At the vdW-DF-C09 level, orthorhombic In<sub>6</sub>Rh<sub>4</sub>Sc<sub>3</sub>Hf<sub>3</sub> (space group Amm2, #38) (remark: doubtful: it includes the strain energy of another functional's geometry) shows an energy of mixing from Hf3Rh2In3 and Sc3Rh2In3 in the P-62m structure of -3.373 meV/atom.